First-principles data

Q: What does ωB97M-V//ωB97X-D3(BJ) give for gaseous Ge(GeH3)Cl3 (name: trichloro(germyl)germane)?
A: The Cl 3p character of the vertically ionized orbital is 53 %, the Ge 4p character of the vertically ionized orbital is 32 %, the H 1s character of the vertically ionized orbital is 7 %, the Ge 4s character of the vertically ionized orbital is 4 %, the proportion of the orbital vacated on vertical ionisation lying outside the occupied shells of the free atoms is 4 % and the RMS radius of the orbital vacated by vertical ionization is 2.3 Å.

Task: estimate the ωB97M-V//ωB97X-D3(BJ) result for gaseous Si(SiH3)Cl3 (name: trichloro(silyl)silane).
Answer: Cl 3p character of the vertically ionized orbital 48 %, Si 3p character of the vertically ionized orbital 35 %, H 1s character of the vertically ionized orbital 7 %, Si 3s character of the vertically ionized orbital 5 %, proportion of the orbital vacated on vertical ionisation lying outside the occupied shells of the free atoms 5 % and RMS radius of the orbital vacated by vertical ionization 2.2 Å

Task: estimate the ωB97M-V//ωB97X-D3(BJ) result for gaseous NbCl5(NH3) (name: amminepentachloroniobium).
Answer: Cl 3p character of the vertically ionized orbital 100 % and RMS radius of the orbital vacated by vertical ionization 2.4 Å

Task: estimate the ωB97M-V//ωB97X-D3(BJ) result for gaseous InCl3(CO) (name: carbonyltrichloroindium).
Answer: Cl 3p character of the vertically ionized orbital 99 % and RMS radius of the orbital vacated by vertical ionization 1.8 Å